formula; space group; theory; remark; enthalpy of formation [eV atom⁻¹]
CoAg3; Pmm2; PW91; doubtful: it includes the strain energy of another functional's geometry; 0.4